Simulation summary

Formula & Symmetry & System & Theory & Remark & Result \\
\hline
KZnSb & P-6m2 & (11-20) surface, 9.0 Å film & HSE06 & - & average nearest-neighbor distance 2.822 Å; distance between the top and bottom atomic planes of the slab 7.255 Å; minimum nearest-neighbour distance 2.475 Å \\
Hf3B2Bi & P63/mmc & neutral Hf-site vacancy (6-fold site), pure-element reservoirs, 36-atom supercell & PET-OMAD-S (machine-learned potential) & - & E_form 8.06 eV \\
HgGa4Sb4Te & R3m & (11-20) surface, 6.5 Å film & r²SCAN & - & surface formation energy 0.47 J/m² \\
monoclinic AlNa3F6 & - & substitutional In on the Al site, 1 of 4 replaced & PBE0 & - & calculated largest gap near E_F 9.062 eV; calculated energy separation between the highest filled and lowest empty states 9.062 eV \\
Ag5Ge2O6 & P-31m & neutral Ag-site vacancy (10-fold site), pure-element reservoirs, 39-atom supercell & r2SCAN+D3(BJ)-ATM & - & E_form -0.41 eV \\
Al2NP & P3m1 & neutral N-site vacancy (site 1 of 2), 32-site supercell & r2SCAN+D3(BJ) & - & calculated energy separation between the highest filled and lowest empty states 0.000 eV \\
MoWGe2Si2 & P4/mmm & neutral Si-on-Mo antisite, pure-element reservoirs, 24-atom supercell & LDA & doubtful: it includes the strain energy of another functional's geometry & E_form 4.35 eV \\
NiVGe & P21/m & (001) slab, 13.4 Å slab & PBEsol & - & surface formation energy 2.64 J/m² \\
Sn6Ge9Si & Cm & neutral interstitial Sn, 32-site supercell & HSE06 & - & electronic DOS in a window of about ±0.4 eV centered on the Fermi energy 0.082 states/eV per atom \\
ZrS2 & R-3m & two-dimensional (2D) nanosheet, 1-layer & MS2 & - & electron affinity 5.23 eV \\
Ag2Ga2SSe3 & C2 & - & SevenNet-l3i5 (machine-learned potential) & - & heat of formation -0.47 eV per atom \\
PdPt2Co & R-3m & (11-20) slab, 4.1 Å slab & HSE12 & - & net magnetization 0.97 μB/atom \\
CuRu3Ta2Ti2 & R3m & neutral Ti-site vacancy (next to 3 Cu and 5 Ru), 32-site supercell & r2SCAN+D3(BJ)-ATM & - & electronic DOS in a window of about ±0.4 eV centered on the Fermi energy 0.477 states/eV per atom \\
Hg5SSeTe3 & Cm & substitutional Cl on the Te site (site 3 of 3), 1 of 9 replaced & HSE06 & doubtful & net μ_spin per cell 0.000 Bohr magnetons; maximum local spin moment 0.000 Bohr magnetons \\
ZnCd3S4 & Pm & neutral Cd-site vacancy (site 6 of 6), pure-element reservoirs, 32-atom supercell & r2SCAN+D4 & doubtful: it includes the strain energy of another functional's geometry & E_form 4.55 eV \\
Ru2WSi & P4/mmm & (110) slab, 6.0 Å slab & HSE06 & - & electronic DOS in a window of about ±0.2 eV centered on the Fermi energy 0.469 states/eV per atom \\
CsCl-type PdCa & - & neutral N interstitial, 32-atom cell, Ca-rich growth conditions & PET-OMat-S (machine-learned potential) & - & E_form -0.04 eV \\
V2Ga2O7 & C2/m & (010) slab, 8.5 Å slab & HISS & - & electron affinity 4.27 eV \\
PtPdGe4 & R-3m & Ag substituting for Pt, 1 in 4 & PBEsol & - & energy of substitution 1.83 eV \\
CoGe & Pnma & (001) surface, 9.1 Å film & HISS & doubtful: it includes the strain energy of another functional's geometry & surface formation energy 2.08 J/m² \\
Pd3PtTe8 & P-3m1 & - & r²SCAN & - & lattice parameter along the a axis 4.068 Å; length of lattice vector c 21.06 Å \\
CoCuK2H6 & P-3m1 & - & HSE06 & - & calculated minimum direct band gap 2.742 eV \\
Pb5SSe2Te2 & I4mm & (100) surface, 9.3 Å film & HSE06 & - & surface formation energy 0.18 J/m² \\
Mo2V5 & - & (100) thin film, approximately 9 Å thick, {332} in cubic notation & r²SCAN & - & electronic DOS in a window of about ±0.2 eV centered on the Fermi energy 1.018 states/eV per atom \\